rhombohedral indium monosulfide (InS) (space group R-3m)
functional: r2SCAN meta-GGA
net spin moment: 0.00 μB per atom

orthorhombic Rb2GaBiH2 (space group Imm2)
functional: r²SCAN+rVV10
net spin moment: 0.00 μB per atom

cubic calcium hydride fluoride (CaHF) (space group F-43m)
functional: r²SCAN+rVV10
net spin moment: 0.00 μB per atom

hexagonal Bi4Te5S (space group P-6m2)
functional: HSE06+D3
net spin moment: 0.00 μB per atom

tetragonal Cs2ZnTiSe4 (space group I-4)
functional: r²SCAN+rVV10
net spin moment: 0.00 μB per atom

trigonal LiMg4Sn2B6 (space group P-3m1)
functional: r²SCAN+rVV10
net spin moment: 0.00 μB per atom

orthorhombic K2InSb2 (space group Pnma)
functional: r²SCAN+rVV10
net spin moment: 0.00 μB per atom

tetragonal lead hafnate (PbHfO3) (space group I4cm)
functional: HSE06 hybrid DFT
net spin moment: 0.00 μB per atom

triclinic manganese tribromide (MnBr3) (space group P-1)
functional: r²SCAN+rVV10
net spin moment: 0.00 μB per atom

tetragonal Nd2BiN (space group P4/nmm)
functional: r²SCAN+rVV10
remark: 4f moments left out
net spin moment: 0.00 μB per atom

Tl2Pd3AuSe6 (space group P-3m1)
functional: r²SCAN+rVV10
net spin moment: 0.00 μB per atom

orthorhombic Zr2N2IBr (space group Ama2)
functional: r²SCAN+rVV10
net spin moment: 0.00 μB per atom

tetragonal Pt2CuSi (space group P4/mmm)
functional: r2SCAN meta-GGA
net spin moment: 0.00 μB per atom

orthorhombic HfSeIBr (space group Pnma)
functional: r²SCAN+rVV10
net spin moment: 0.00 μB per atom

rhombohedral Li4CdAs2 (space group R3m)
functional: r²SCAN+rVV10
net spin moment: 0.00 μB per atom

hexagonal RaBe2O3 (space group P-62m)
functional: r2SCAN meta-GGA
net spin moment: 0.00 μB per atom